rVV10 predicts that YIn2GaO6 (space group No. 187) has a cell volume per atom of 13.7 Å3/atom. MACE-MPA-0+D3(BJ) (machine-learned potential) gives SnAl2HfO6 (space group No. 123) (remark: without LO-TO splitting) a highest phonon wavenumber at q = 0 (without LO–TO splitting) of 875 1/cm. HSE06+D3(BJ) gives cesium tin(IV) iodide double perovskite (biaxial ε_∥ = -2%, (001) plane) a calculated smallest direct gap of 0.543 eV. r2SCAN meta-GGA gives Ag5HgSbO6 (space group P-31c) a cell volume per atom of 14.5 Å3/atom. PET-OMAD-S (machine-learned potential) predicts that cubic perovskite SrNbO3 (space group Pm-3m) (-1% uniaxial strain along [001]) has an energy relative to the unstrained structure of 1.334 meV/atom and an applied uniaxial stress (σ > 0 for tension) of -3.352 GPa. DFT (PBEsol) predicts that LaYSc2O6 (space group No. 155) has a density of 5.412 g/cm3, an average nearest-neighbor distance of 2.112 Å, an a of 5.677 Å, a c-axis lattice parameter of 13.64 Å and a mean Sc-site bond distance (CN = 6) of 2.079 Å. rSCAN predicts that VMo2CrN4 (space group No. 187) has a calculated electronic band gap of 0.00 eV. r²SCAN+D4 predicts that wurtzite AlN (space group P63mc) (at 3 GPa) has a hole effective mass m_h* harmonically averaged over directions of 0.689 m_e.